Calculations on a neutral vacant In site (Va_In) in Ba9In4N [No. 2] (supercell size: 28 atoms) with DFT (PBEsol) yield an electronic density of states near the Fermi level (within about 0.4 eV) of 0.985 states/eV per atom. Calculations on a neutral Al vacancy (next to 8 Al and 4 Ti) in TiAl2 [I41/amd] (24-atom cell) with DFT (r2SCAN) yield an electronic density of states near the Fermi level (within about 0.4 eV) of 0.461 states/eV per atom. With DFT (LDA), we obtain for substitutional Y on the Ta site (Y_Ta) in AlB2-type tantalum diboride [No. 191] (dopant: Y, 12.5%) an electronic density of states near the Fermi level (within about 0.4 eV) of 0.303 states/eV per atom. Calculations on a neutral Au vacancy (4-fold site) in Sr2Au3Zn4Sn [P-4m2] (30-atom cell) with optPBE-vdW yield an electronic density of states near the Fermi level (within about 0.4 eV) of 0.439 states/eV per atom. With HISS, we obtain for a neutral vacant Nb site (Va_Nb) in HfTa4Nb2C7 [No. 2] (supercell size: 28 atoms) an electronic density of states near the Fermi level (within about 0.4 eV) of 0.187 states/eV per atom. Calculations on a neutral Zr-on-Ta antisite defect (Zr_Ta) in ZrTaNb2 [No. 123] (supercell size: 32 atoms) with r²SCAN+D3(BJ) yield an electronic density of states near the Fermi level (within about 0.4 eV) of 1.388 states/eV per atom. With DFT (PBEsol), we obtain for substitutional Hf on the Ti site (Hf_Ti) in D019 Ti3In [No. 194] (1 out of 18) an electronic density of states near the Fermi level (within about 0.4 eV) of 1.226 states/eV per atom. Calculations on IrIn6 [No. 123] with HSE12s yield an electronic density of states near the Fermi level (within about 0.4 eV) of 0.398 states/eV per atom. With r²SCAN-L, we obtain for Ru4Al5Ge [Cmmm] an electronic density of states near the Fermi level (within about 0.4 eV) of 0.214 states/eV per atom. With DFT (r2SCAN), we obtain for a neutral vacant U site (Va_U) in Ba2UCoS6 [No. 225] (supercell size: 40 atoms) an electronic density of states near the Fermi level (within about 0.4 eV) of 0.502 states/eV per atom, a spin polarization near the Fermi level of -10.47 %, a net spin magnetic moment per cell of 1.204 Bohr magnetons and a max. atomic spin moment ms of 0.097 Bohr magnetons. Calculations on a neutral Au vacancy (site 1 of 3) in Ni3Au3InSn5 [P3m1] (36-atom cell) with rev-vdW-DF2 yield an electronic density of states near the Fermi level (within about 0.4 eV) of 0.476 states/eV per atom. With hybrid DFT (HSE06), we obtain for a neutral Pd-on-Zr antisite (5-fold site) in HfZr2Pd4As4 [P1] (33-atom cell) an electronic density of states near the Fermi level (within about 0.4 eV) of 0.250 states/eV per atom.